First-principles data

| crystal | symmetry | functional | remark | net moment [μB per atom] |
|---|---|---|---|---|
| NaAgSe | Pca21 | r²SCAN | - | 0.00 |
| TbCo2B2 | I4/mmm | r²SCAN | 4f moments left out | 0.00 |
| Sc2Fe2Ge2C | C2/m | r²SCAN | - | 0.00 |
| ScRu2Sb | Fm-3m | r²SCAN | - | 0.00 |
| YCuOSe | P4/nmm | r2SCAN+rVV10 | - | 0.00 |
| LaPd3H | Pm-3m | r²SCAN | - | 0.00 |
| Ca2BeSi3 | P3m1 | r²SCAN | - | 0.00 |
| NaPdH | Cmcm | r²SCAN | - | 0.00 |